DFT results

At the ωB97M-V/C-PCM//B3LYP-D4 level, the aqueous cleavage of the Si-O bond of Si(OH)F2-OSiH3 (a cluster model of SiO2) by HF2⁻ (2 further explicit waters, etchant at 1 mol/L, associative path) (remark: this method missed its lab check; the change with temperature is unreliable) shows a log10(k_Eyring/s⁻¹) per bond at 80 °C with 1 mol/L etchant of 6.1.
At the r2SCAN-D4/SMD//B3LYP-D4 level, the aqueous cleavage of the Si-Cl bond of Si(SiH3)3-Cl (a cluster model of silicon after a halogen's etch) by water (helped by NH3) (3 further explicit waters, etchant at 1 mol/L, associative path) (remark: this method missed its lab check; the change with temperature is unreliable; rough, as its top isn't a saddle) shows a log10(k_Eyring/s⁻¹) per bond at 80 °C with 1 mol/L etchant of 6.8.
According to PBE0-D3(BJ)/SMD//B3LYP-D4, Si–Si bond cleavage in SiH2(OH)-Si(GeH3)3 (SiGe cluster model) by H2O in aqueous solution (direct pathway with no adduct intermediate, in pure water, 3 extra water molecules treated explicitly) (remark: this method missed its lab check; the change with temperature is unreliable) has a log10(k_Eyring/s⁻¹) per bond at 80 °C in pure water of -1.0 and a log10(k_Eyring/s⁻¹) per bond at 160 °C in pure water of -0.2.
According to LC-ωPBE-D3(BJ)/SMD//B3LYP-D4, the aqueous cleavage of the Ge-H bond of GeH(GeH3)2-H (a cluster model of germanium) by HF with H3O⁺ (microsolvated by 3 additional H2O, c(preassociated etchant) = 1 mol/L, direct path without an adduct) (remark: this method missed its lab check; the change with temperature is unreliable; ωB97M-V's barriers for Ge and SiGe are far above those from measured etch rates) has a log10 of the reaction rate per bond in 1/s from the Eyring equation at 80 °C with the preassociated etchant complex at 1 M of -8.6.
According to LC-ωPBE-D3(BJ)/SMD//B3LYP-D4, the aqueous cleavage of the Si-N bond of Si(OH)3-N(CH3)2 (a cluster model of SiCN) by acid hydrolysis with H3O⁺ (3 further explicit waters, etchant at 1 mol/L, associative path) (remark: this method missed its lab check; the change with temperature is unreliable; ωB97M-V's Si-N barriers are far below those from measured etch rates) has a log10(k_Eyring/s⁻¹) per bond at 80 °C with 1 mol/L etchant of 8.4 and a log10(k_Eyring/s⁻¹) per bond at 160 °C with 1 mol/L etchant of 9.0.
At the ωB97M-V/C-PCM//B3LYP-D4 level, the aqueous cleavage of the Si-Si bond of Si(OSiH3)(SiH3)(OH)-SiH3 (a cluster model of silicon with oxygen) by HF (3 extra explicit H2O, [etchant] = 1 M, associative pathway) (remark: this method missed its lab check; the change with temperature is unreliable) shows a log10(k_Eyring/s⁻¹) per bond at 80 °C with 1 mol/L etchant of -1.1.
According to ωB97M-V/C-PCM//B3LYP-D4, the aqueous SiCl(OH)2-Cl + OH⁻ reaction (Si-Cl bond broken) (extra explicit H2O: 3, etchant: 1 mol/L, pathway: direct, no adduct) (remark: this method missed its lab check; the change with temperature is unreliable) has a log10(k_Eyring/s⁻¹) per bond at 80 °C with 1 mol/L etchant of 5.8.
According to LC-ωPBE-D3(BJ)/SMD//B3LYP-D4, the aqueous cleavage of the Si-O bond of Si(CH3)2F-OSiH3 (a cluster model of a low-k organosilicate) by F⁻ (3 further explicit waters, etchant at 1 mol/L, associative path) (remark: this method missed its lab check; the change with temperature is unreliable) has a log10(k_Eyring/s⁻¹) per bond at 80 °C with 1 mol/L etchant of -1.0.
At the ωB97M-V/C-PCM//B3LYP-D4 level, Ga-Sb bond breaking by HF(aq) in GaSb modeled as a Ga(OH)2(H2O)-SbH2 cluster (plus 3 explicit H2O, etchant conc. 1 M, route beginning with attachment of the incoming group to the metal) (remark: this method missed its lab check; the change with temperature is unreliable; the metal has fewer neighbors than in many solids, so may react far more easily than its film; the metal may hold too few waters; ωB97M-V's barriers on metals are below measured ones) shows a log10(k_Eyring/s⁻¹) per bond at 80 °C with 1 mol/L etchant of -4.2.
According to LC-ωPBE-D3(BJ)/SMD//B3LYP-D4, Si–C bond cleavage in the SiC or SiCO cluster model SiF3-CH(SiH3)2 by HF in aqueous solution (3 extra explicit H2O, [etchant] = 1 M, associative pathway) (remark: this method missed its lab check; the change with temperature is unreliable) has a log10(k_Eyring/s⁻¹) per bond at 80 °C with 1 mol/L etchant of -10.7.
According to LC-ωPBE-D3(BJ)/SMD//B3LYP-D4, the aqueous cleavage of the B-O bond of [B(OH)2F-OSiH3]⁻ (a cluster model of borosilicate glass) by water (3 further explicit waters, in pure water, dissociative path) (remark: this method missed its lab check; the change with temperature is unreliable) has a log10(k_Eyring/s⁻¹) per bond at 80 °C in pure water of 1.0 and a log10(k_Eyring/s⁻¹) per bond at 160 °C in pure water of 1.7.
At the ωB97M-V/C-PCM//B3LYP-D4 level, the aqueous cleavage of the Ge-O bond of Ge(OH)3-OSi(OH)3 (a cluster model of SiGe's oxide) by HF with H3O⁺ (3 further explicit waters, etchant at 1 mol/L, its parts already together, associative path) (remark: this method missed its lab check; the change with temperature is unreliable) shows a log10 of the reaction rate per bond in 1/s from the Eyring equation at 80 °C with the preassociated etchant complex at 1 M of 6.4.
According to PBE0-D3(BJ)/SMD//B3LYP-D4, the aqueous cleavage of the Si-O bond of Si(OH)2-O in the ring Si(OH)2O(SiH2O)2 (a cluster model of strained SiO2) by HF with H3O⁺ (associative reaction path, 1 M etchant as a preformed complex, 3 added explicit waters) (remark: this method missed its lab check; the change with temperature is unreliable) has a log10 of the reaction rate per bond in 1/s from the Eyring equation at 80 °C with the preassociated etchant complex at 1 M of 1.5.
At the r2SCAN-D4/SMD//B3LYP-D4 level, cleavage of the Si–O bond in Si(CH3)2(OH)-OSi(OH)3, a molecular model of low-k organosilicate glass, by aqueous HF (3 extra explicit H2O, [etchant] = 1 M, associative pathway) (remark: this method missed its lab check; the change with temperature is unreliable) shows a log10(k_Eyring/s⁻¹) per bond at 80 °C with 1 mol/L etchant of -0.2.
At the r2SCAN-D4/SMD//B3LYP-D4 level, the aqueous oxidation of the Si-Sn bond of SiF3-SnH3 (a cluster model of SiGeSn) by HO2⁻ (3 further explicit waters, etchant at 1 mol/L, multistep oxidation) (remark: this method missed its lab check; the change with temperature is unreliable; B3LYP-D4 and ωB97M-V disagree, so the saddle may be misplaced) shows a log10(k_Eyring/s⁻¹) per bond at 80 °C with 1 mol/L etchant of 6.6.
According to DLPNO-CCSD(T)/CBS//B3LYP-D4 plus ωB97M-V/SMD solvation, the aqueous SiCl3-Cl + H2O reaction (Si–Cl cleavage assisted by HF) (3 extra explicit H2O, [etchant] = 1 M, associative pathway) (remark: this method missed its lab check; the change with temperature is unreliable) has a log10(k_Eyring/s⁻¹) per bond at 80 °C with 1 mol/L etchant of 1.0.